Computed values

compound & system & method & remark & IR intensity per cell summed over both in-plane directions [km/mol] \\
\hline
α-cristobalite SiO2(101) slab bearing 4.9 single silanols (≡Si-OH) per square nanometer of surface & band of the O-H stretch of hydrogen-bonded OH bonded to Si (one mode per cell) at the reacting site after the step O-HfCl3* + NH3 → O-HfCl2(NH2)* + HCl (earlier: HfCl4 binds at O-H and loses Cl as HCl), cell area 1.6 nm² & DFT-PBEsol & not checked against measurements; the product may have lower forms; rough, from few k-points & 2400 \\
Si(110) slab with H atoms on the remaining surface sites & band of the Si-Si stretch of SiH3 bonded to Si (mixed with the motion of the slab's own bonds; Si-Si stretch of SiH2 bonded to two Si; one mode per cell) at the reacting site before the step Si2H5* → SiH* + SiH4(g) (at two bonded surface atoms (Si-Si2H5 and Si-H)), cell area 1.3 nm² & DFT-PBEsol & not checked against measurements; less sure, as it couples to atoms that were held; rough, from few k-points & 7.0 \\